Calculations on ordered Si0.5Sn0.25Ge0.25 (#9) with GFN1-xTB (tight binding) yield a highest zone-center phonon frequency of the computed cell of 475.7 cm^-1 and a ΔH_mix relative to SiGe (C2/c) and SiSn (C2/c) of -99.54 meV per atom.